DFT results

- InGaZnO4 with an amorphous structure, Zn atom (bonded to 5 O; 3.65 Å from the defect) at interstitial H (charge +1; as a hydroxyl; nearest metals Ga at 2.4 Å, In at 2.6 Å, Ga at 2.8 Å, Ga at 2.9 Å and Zn at 3.0 Å): r²SCAN (remark: such values missed their lab check; a learned potential made the glass; includes a lasting rearrangement of the glass) C_Q (e²qQ/h) of ⁶⁷Zn -20.1 MHz, quadrupole asymmetry parameter η 0.67
- amorphous In-Ga-Zn oxide (In:Ga:Zn = 1:1:2), Zn atom (bonded to 4 O; 3.35 Å from the defect) at interstitial H (charge +1; as a hydroxyl; nearest metals Zn at 2.5 Å, Zn at 2.6 Å, In at 2.8 Å, Zn at 2.8 Å and Zn at 2.9 Å): HSE06 on r²SCAN geometries (remark: such values missed their lab check; a learned potential made the glass) C_Q (e²qQ/h) of ⁶⁷Zn 26.4 MHz
- In-Zn-O in the amorphous phase (In:Zn at. ratio 1:2), Zn atom (bonded to 5 O; 2.75 Å from the defect) at interstitial H (charge -1; as H on metal; nearest metals Zn at 1.7 Å, Zn at 1.7 Å, Zn at 1.8 Å, Zn at 2.8 Å and In at 3.2 Å): LAK on r²SCAN geometries (remark: such values missed their lab check; a learned potential made the glass; it may ionize in a larger cell; usually not the lowest form at this charge) C_Q (e²qQ/h) of ⁶⁷Zn -15.1 MHz
- amorphous In-Zn oxide (In:Zn = 1:3), Zn atom (bonded to 4 O at 1.95 to 2.08 Å), defect-free, quenched sample 2: r²SCAN with semicore states (remark: such values missed their lab check; a learned potential made the glass) C_Q (e²qQ/h) of ⁶⁷Zn 15.7 MHz
- amorphous In-Ga-Zn-O (In:Ga:Zn = 5:1:6), Zn atom (bonded to 6 O; to 5 O without the defect; 4.00 Å from the defect) at an O vacancy (charge +2; the missing O was bonded to 2 In and 2 Zn; nearest metals Zn at 1.9 Å, In at 2.2 Å, In at 2.3 Å, Zn at 2.6 Å and Ga at 3.2 Å): HSE06 on r²SCAN geometries (remark: such values missed their lab check; a learned potential made the glass) C_Q (e²qQ/h) of ⁶⁷Zn -23.1 MHz